additional La atom in porous low-k organosilicate (SiCOH) containing two CH3 groups for every three Si, charge state +2, averaged over the lowest-energy site in each cell
functional: r2SCAN
remark: the glass is a bond-switching model
q_Bader(La): 1.68 e
total magnetisation: 1 μ_B